## NbIr (P21/m), (001) surface, 4.9 Å film
HSE results
density of states within about 0.2 eV of the Fermi energy: 0.494 states/eV per atom

## (110)-oriented Co3Fe3Ni2Pt2 surface (P4mm), 5.9-Å-thick slab
r²SCAN results
density of states within about 0.2 eV of the Fermi energy: 0.667 states/eV per atom
electron spin polarization in an energy window around EF: -65.96 %
maximum local spin moment: 3.229 μB

## AgBa2In2 (C2/m)
r²SCAN results
density of states within about 0.2 eV of the Fermi energy: 0.574 states/eV per atom

## (101)-oriented CuLi2Sn2 surface (I41/amd), 8.6-Å-thick slab
r2SCAN+SOC results
density of states within about 0.2 eV of the Fermi energy: 0.313 states/eV per atom

## (100)-oriented BiPd4Pt4 surface (I4/mmm), 16.9-Å-thick slab
rev-vdW-DF2 results
density of states within about 0.2 eV of the Fermi energy: 1.183 states/eV per atom

## PtNi3Al4 (I4/mmm), (100) surface, 4.1 Å film
GGA-PBEsol results
density of states within about 0.2 eV of the Fermi energy: 0.672 states/eV per atom

## Ca3Cu2O4Br2 (I4/mmm), sheet, 1 layer
DFT-LDA results
density of states within about 0.2 eV of the Fermi energy: 0.146 states/eV per atom

## (001)-oriented C3HfZr2 surface (I4/mmm), 13.9-Å-thick slab
GGA-PBEsol results
density of states within about 0.2 eV of the Fermi energy: 0.131 states/eV per atom

## (110)-oriented NiPdSnZr surface (F-43m), 6.8-Å-thick slab
DFT-LDA results
density of states within about 0.2 eV of the Fermi energy: 0.848 states/eV per atom

## CoIn2NiSb2, (11-20)-oriented film, ≈9-Å-thick layer, film plane {110} in the underlying cubic frame
HISS results
density of states within about 0.2 eV of the Fermi energy: 0.365 states/eV per atom

## C2HfTaV (R3m)
r2SCAN+D3(BJ)-ATM results
density of states within about 0.2 eV of the Fermi energy: 0.447 states/eV per atom

## LaCrOSe2 (C2/m), (010) surface, 7.7 Å film
GGA-PBEsol results
density of states within about 0.2 eV of the Fermi energy: 0.162 states/eV per atom
electron spin polarization in an energy window around EF: 92.93 %
maximum local spin moment: 3.195 μB

## Sb3Sc2Y (I4/mmm)
DFT-LDA results
density of states within about 0.2 eV of the Fermi energy: 0.175 states/eV per atom

## ruthenium diboride, (100)-oriented film, ≈10 Å thick, Ru → Ir substitution at the outermost Ru sites
HSE results
density of states within about 0.2 eV of the Fermi energy: 0.178 states/eV per atom

## CeRuSn (C2/m), (001) surface, 19.2 Å film
HSE results
density of states within about 0.2 eV of the Fermi energy: 0.378 states/eV per atom

## (10-10)-oriented Co3Fe surface (P-3m1), 10.6-Å-thick slab
HSE results
density of states within about 0.2 eV of the Fermi energy: 0.284 states/eV per atom
electron spin polarization in an energy window around EF: -29.75 %
maximum local spin moment: 3.256 μB

## (11-20)-oriented C4Ti2VW surface (R3m), 4.5-Å-thick slab
HSE12s results
density of states within about 0.2 eV of the Fermi energy: 0.350 states/eV per atom

## (110)-oriented AsBa2 surface (Fm-3m), 13.6-Å-thick slab
vdW-DF2 results
density of states within about 0.2 eV of the Fermi energy: 1.236 states/eV per atom

## (10-10)-oriented Al3RhRu2 surface (P-3m1), 18.2-Å-thick slab
mBEEF results
density of states within about 0.2 eV of the Fermi energy: 0.474 states/eV per atom

## Ba4Ca3Sr2 (C2/m)
r²SCAN results
density of states within about 0.2 eV of the Fermi energy: 1.506 states/eV per atom

## CoGa5Rh4 (P4/mmm)
GGA-PBEsol results
density of states within about 0.2 eV of the Fermi energy: 0.346 states/eV per atom
electron spin polarization in an energy window around EF: 5.23 %
Voigt–Reuss–Hill shear modulus: 80.85 GPa
VRH-averaged elastic modulus E: 214.8 GPa
elastic modulus C11: 300.5 GPa
elastic modulus C12: 164.1 GPa

## (110)-oriented ordered RuGe0.5Sn0.5 surface (P4/mmm), 6.5-Å-thick slab
GGA-PBEsol results
density of states within about 0.2 eV of the Fermi energy: 0.811 states/eV per atom

## Nb5Te4 (I4/m), (110) surface, 21.8 Å film
GGA-PBEsol results
density of states within about 0.2 eV of the Fermi energy: 0.575 states/eV per atom

## TiPtAu, (001) film, about 8 Å thick (on the ordered crystal's own axes), with Cu for the outermost Au
r²SCAN results
density of states within about 0.2 eV of the Fermi energy: 0.965 states/eV per atom

## AlZnZr2 (I4/mmm)
r²SCAN results
density of states within about 0.2 eV of the Fermi energy: 0.722 states/eV per atom
avg. Fermi velocity vF: 3.962 10⁵ m/s

## Sr2NbO4 (I4/mmm)
GGA-PBEsol results
density of states within about 0.2 eV of the Fermi energy: 0.398 states/eV per atom
Voigt–Reuss–Hill shear modulus: 63.92 GPa
VRH-averaged elastic modulus E: 166.4 GPa
elastic modulus C11: 272.3 GPa
elastic modulus C12: 51.54 GPa
elastic modulus C13: 92.20 GPa

## HfZrCSb (P-3m1)
HSE12s results
density of states within about 0.2 eV of the Fermi energy: 0.419 states/eV per atom

## Sc2Ni3Zn (P63/mmc), (10-10) surface, 8.6 Å film
HSE results
density of states within about 0.2 eV of the Fermi energy: 0.574 states/eV per atom

## (110)-oriented Ga2PdRu surface (P4/mmm), 10.8-Å-thick slab
GGA-PBEsol results
remark: doubtful
density of states within about 0.2 eV of the Fermi energy: 0.466 states/eV per atom

## CaGa2Pt, (010)-oriented film, ≈10 Å thick, Ca → Ba substitution at the outermost Ca sites
HISS results
remark: doubtful
density of states within about 0.2 eV of the Fermi energy: 0.343 states/eV per atom

## (110)-oriented BiC4Y8 surface (C2/m), 10.4-Å-thick slab
GGA-PBEsol results
density of states within about 0.2 eV of the Fermi energy: 0.808 states/eV per atom

## (010)-oriented NbSiZr surface (Pnma), 5.4-Å-thick slab
GGA-PBEsol results
density of states within about 0.2 eV of the Fermi energy: 0.967 states/eV per atom